DFT results

HSE06@PBE run on GaAlNP (space group Pmc21) finished: calculated lowest direct bandgap = 1.104 eV
HSE06@PBE run on Al4PAs2Sb (space group Pm), -2.25% equibiaxial strain in (010) finished: calculated lowest direct bandgap = 1.431 eV